Task: estimate the r²SCAN ΔSCF on r²SCAN+rVV10 geometries result for a surface Zn atom (bonded to 3 O, and to Cl of the adsorbate; 0.8 Å below the adsorbate-free surface's top heavy atom; one of 2 alike) beside reacted Cl2 (split into Cl (on Zn) and Cl (on O and Zn)) on bare non-crystalline InGaZnO4 (surface concentration Γ = 0.86 nm⁻²) (remark: its lab check passed, but had no case like this; one small patch, and a learned potential made the glass; its calibration, in a metal, may not carry over; other products may be lower).
Answer: Zn 2p3/2 XPS binding energy referred to the vacuum level of the surface before adsorption and calibrated to a single measured peak 1028.00 eV